Calculations on As2 Ba1 Cu1 Zn1 (I-4m2) with PBE yield a formation energy of -0.6 eV per atom.

With PBEsol, we obtain for an ultrathin sheet of Ba1 Hf2 Se12 Sr1 a formation energy of -0.9 eV per atom.

With PBEsol, we obtain for As3 B12 Bi2 P6 Sb1 (Pm) a formation energy of 0.0 eV per atom.

Calculations on Co1 Ge2 Ni2 Pd1 Si2 (Pm) with RPBE (remark: doubtful: it includes the strain energy of another functional's geometry) yield a formation energy of -0.3 eV per atom.